Co2FeTi2Sb3 (P3m1, #156) by r2SCAN -> magnetic moment 0.00 μ_B/atom
CuAl2O4 (I41/amd) by HSE06 -> heat of formation -2.43 eV atom⁻¹ [measured: CuAl2O4 (Fd-3m): formation enthalpy -1823 kJ/mol (298 K)]
MgB3N3Se(0001) (P-3, #147) by r2SCAN -> specific surface energy 0.06 J/m²
YH2IO6 (P2_1/c, #14) by r2SCAN+rVV10 -> magnetic moment 0.00 μ_B/atom
Ru2TiAlSr3KO12 (Fd-3m, #227) by r2SCAN -> modulus of elasticity in shear 113 GPa, modulus of elasticity 281 GPa
Nb4TaOs3K8O24 (P4/mmm, #123) by r2SCAN -> max. atomic moment 1.16 μB, magnetisation μ0M 0.00 T, energy of the lowest non-ferromagnetic order relative to the ferromagnetic state -141 meV per magnetic atom
CoCaSiH (P4/nmm, #129) by r2SCAN -> D_calc 3.64 g/cm^3, formation energy with respect to competing phases 65 meV atom⁻¹, energy of cohesion 3.98 eV atom⁻¹, DOS(EF) 0.25 per eV per atom
Ba4Zn3Fe2Ge3O16 (P21) by r2SCAN -> max. atomic moment 3.50 μB, magnetisation μ0M 0.00 T, energy of the lowest non-ferromagnetic order relative to the ferromagnetic state -356 meV per magnetic atom
Tc6Cu4Sr7O21 (C2/m, #12) by r2SCAN+U -> modulus of elasticity in shear 67 GPa, modulus of elasticity 174 GPa
MoHf3As6 (P2_1/m, #11), NM calculation by r2SCAN+rVV10 -> theoretical E_gap 0.00 eV
Pd3Ru2Sb5 (C2/m, #12) by r2SCAN+rVV10 -> heat of formation -0.31 eV atom⁻¹
CoMn3HfSc (Cm, #8) by r2SCAN -> max. atomic moment 3.02 μB, magnetisation μ0M 0.32 T, abs((N_↑ − N_↓)/(N_↑ + N_↓)) at EF 7 %
Al2Ag3La3 (Cmcm, #63) by r2SCAN -> magnetic moment 0.00 μ_B/atom
PtLa (P6_3/mmc, #194) by r2SCAN -> mean atomic volume 26.6 Å^3/atom
Fe8Cu3GeO16 (P-4m2, #115) by r2SCAN+U -> D_calc 5.29 g/cm^3, formation energy with respect to competing phases 81 meV atom⁻¹, DOS(EF) 0.18 per eV per atom
La2Ca3N4 (C2/m, #12) by r2SCAN -> D_calc 4.70 g/cm^3, formation energy with respect to competing phases 46 meV atom⁻¹, energy of cohesion 4.86 eV atom⁻¹
SnNi4As3 (Cmcm, #63) by r2SCAN -> incompressibility 142 GPa
orthorhombic cobalt ditelluride (Pnnm, #58) by r2SCAN+rVV10 -> heat of formation -0.19 eV atom⁻¹ [measured: formation enthalpy -19.5 kcal/mol (measured at 603-723 K, corrected to 298 K with estimated heat capacity change, emf cell)]
CrTh2N3 (Immm) by PBEsol+DMFT at 600 K -> magnetic-ion character at the poorer band edge in DMFT, set to 0 if gapless or if a wide band determines the gap 0.00 %
HPC-bismuth sesquioxide by r2SCAN -> D_calc 10.15 g/cm^3, formation energy with respect to competing phases 52 meV atom⁻¹, energy of cohesion 3.85 eV atom⁻¹ [measured: Bi2O3 (monoclinic, P21/c): cohesive energy 3.573 eV per atom (0 K); Bi2O3 (α (bismite), P21/c): density 9.371 g/cm³ (298 K, X-ray density)]
AlGa2InO6 (P2_1/c, #14) by r2SCAN+rVV10 -> heat of formation -2.37 eV atom⁻¹
Zn2FeEr (R3m, #160) by r2SCAN -> heat of formation -0.24 eV atom⁻¹
MnNbB2 (Pnma, #62) by PBEsol+DMFT at 600 K with a fixed double counting, paramagnetic -> charge gap of the paramagnetic DMFT solution 0.0 eV, mass renormalisation factor within DMFT 1.65, γ_DMFT per f.u. 10.3 mJ/(mol K²), largest instantaneous local magnetic moment along one axis from DMFT 2.06 μB, DMFT long-time local moment along one axis in the paramagnetic state, maximum over sites 0.74 μB
Ir2CaO5 (Pm, #6) by r2SCAN -> max. atomic moment 0.54 μB, magnetisation μ0M 0.00 T, abs((N_↑ − N_↓)/(N_↑ + N_↓)) at EF 0.00 %, energy of the lowest non-ferromagnetic order relative to the ferromagnetic state -10 meV per magnetic atom
SnBi2O4 (P2_1, #4) by r2SCAN+rVV10 -> magnetic moment 0.00 μ_B/atom
MoRuScCaBa4O12 (Pmmn, #59) by r2SCAN+U+rVV10 -> modulus of elasticity in shear 85 GPa, modulus of elasticity 213 GPa
PbSr4Te5 (I4/m, #87), light: 638, lifetime: 1, gap: HSE06, bands: semilocal by HSE06, with r2SCAN's spin-orbit correction -> theoretical cell absorber Eg 1.79 eV
SrFe4Si2P2 (P4/nmm) by r2SCAN -> max. atomic moment 2.76 μB, magnetisation μ0M 0.00 T, abs((N_↑ − N_↓)/(N_↑ + N_↓)) at EF 0.00 %, energy of the lowest non-ferromagnetic order relative to the ferromagnetic state -99 meV per magnetic atom
bismuth vanadium tetraoxide (Cc, #9) by r2SCAN -> magnetic moment 0.00 μ_B/atom
Zn2GeS4 (I-4, #82) by r2SCAN -> D_calc 3.81 g/cm^3, formation energy with respect to competing phases 19 meV atom⁻¹, energy of cohesion 3.38 eV atom⁻¹
ScSi3N5 (Pnma) by r2SCAN -> heat of formation -1.40 eV atom⁻¹
Sc2In2N3 (P4/mmm) by r2SCAN -> D_calc 5.99 g/cm^3, formation energy with respect to competing phases 285 meV atom⁻¹, energy of cohesion 4.88 eV atom⁻¹, DOS(EF) 0.09 per eV per atom